First-principles data

With r2SCAN meta-GGA, we obtain for a (110)-oriented tetragonal MgAu₇Al₂ surface in I4/mmm (6.4 Å thick) a mean NN distance of 2.633 Å, a height difference between the highest and lowest nuclei in the film of 4.354 Å and a shortest interatomic distance d_min of 2.565 Å.

Calculations on CsNaPo in P4/nmm with r2SCAN meta-GGA yield a reciprocal of the direction-averaged inverse hole effective mass of 0.846 m₀.

With vdW-DF2, we obtain for the (11-20) surface of Cs2LiCrBr6 in P-3m1 (11.2 Å film) an E_vac − E_CBM of 4.75 eV.

With TM, we obtain for Sn-site Al in monoclinic AuSn₂ in C2/c (1 out of 16) (remark: doubtful: it includes the strain energy of another functional's geometry) an energy of substitution of 0.38 eV.

Calculations on a sheet of PtS2 in R-3m (1 layer) with HSEsol yield an ionization potential of 7.01 eV.

Calculations on neutral antisite Ge on the Ni sublattice (site 4 of 5) in tetragonal VNi₁₄Ge in P4/mmm (vs. pure elements, 32 atoms/cell) with r2SCAN meta-GGA (remark: doubtful) yield a formation enthalpy of 0.35 eV.

Calculations on a neutral vacancy on the La sublattice (14-fold site) in hexagonal La₆CoZn₂ in P6̄2m (27-atom supercell) with r2SCAN meta-GGA yield an electronic DOS in a window of about ±0.4 eV centered on the Fermi energy of 1.081 states/eV per atom.

With DFT (PBEsol), we obtain for a (010)-oriented monoclinic ScGaN₂ surface in Cm (6.7 Å thick) an E_vac − E_CBM of 2.55 eV.

Calculations on MnRh2Sb in I4/mmm with DFT (PBEsol) yield an electronic DOS in a window of about ±0.4 eV centered on the Fermi energy of 0.460 states/eV per atom, an electron spin polarization in an energy window around E_F of 7.61 % and a highest spin moment of any atom of 3.663 μ_B.

Calculations on trigonal Ga₉TeSe₅S₃ in P31m (dopants on nearby sites) with B1WC yield a computed largest spacing between adjacent energy levels near the Fermi level of 1.734 eV and a computed E_LUMO − E_HOMO of 1.734 eV.

With BEEF-vdW, we obtain for hexagonal Zr₁₂C₆AsP₂Se₃ in P6̄2m an electronic DOS in a window of about ±0.4 eV centered on the Fermi energy of 0.379 states/eV per atom.

With PET-MAD-S 1.6+D3(BJ) (machine-learned potential), we obtain for monoclinic WMoS₂Se₂ in P2/m (remark: without LO-TO splitting) a maximum zone-center phonon frequency (no LO-TO splitting) of 424 1/cm.

With DFT (PBEsol), we obtain for Mo substituting for Pt in PtCu3 in Pm-3m (1 in 8) an energy of substitution of 2.26 eV.

With PBEsol+DMFT, we obtain for Ti-site Pb in ramsdellite titanium dioxide in Pnma (1 out of 8) a largest screened d-shell local moment in the paramagnetic phase of 0.049 μ_B and a largest instantaneous d-electron local moment of 1.170 μ_B.

Calculations on the (010) surface of TiW3 in Immm (8.9 Å film) with DFT-LDA yield a workfunction of 4.95 eV.

Calculations on monoclinic Cs₂Pb₂IBr₅ in Cm with r2SCAN meta-GGA yield a mean bond length at the I site for 2-fold coordination of 3.227 Å and a mean bond length at the Br site for 2-fold coordination of 3.058 Å.

Calculations on CaCu3Si3GeO12 in R-3 with r2SCAN meta-GGA yield a bulk modulus B of 265 GPa.

Calculations on MnCo2Ni in P4/mmm with DFT (PBEsol) yield a computed bandgap energy of 0.00 eV.

Calculations on a (110) thin film of lead dioxide (roughly 9 Å in thickness, outermost O sites occupied by Se) with r2SCAN meta-GGA yield an ionization potential of 6.59 eV.

Calculations on tetragonal TiAl₃N₄ in I4/mmm with DFT (PBEsol) yield an electronic DOS in a window of about ±0.4 eV centered on the Fermi energy of 0.267 states/eV per atom.

With r2SCAN+rVV10, we obtain for a neutral vacancy on the Sn sublattice (site 1 of 2) in monoclinic PbCdSn₂Se₄ in Pm (32-atom supercell) an average outward displacement of the defect's nearest neighbors of 0.106 Å and a maximum displacement of a host atom from its unrelaxed position of 0.396 Å.

Experiment gives MnGa2O4 (spinel, Fd-3m) an ordered moment of 3.6 μB (for Mn, Mn2+ on tetrahedral A sites, neutron diffraction). Calculations on tetragonal manganese gallate in I4̄ with r2SCAN+rVV10 yield a highest spin moment of any atom of 4.229 μ_B.

With r2SCAN meta-GGA, we obtain for a (001) film of LaIrGe (about 10 Å thick (on the ordered crystal's own axes)) a workfunction of 3.46 eV.

With BEEF-vdW, we obtain for a neutral O interstitial in W2TiMoTe8 in P-6m2 (36-atom cell) an electronic DOS in a window of about ±0.4 eV centered on the Fermi energy of 0.311 states/eV per atom.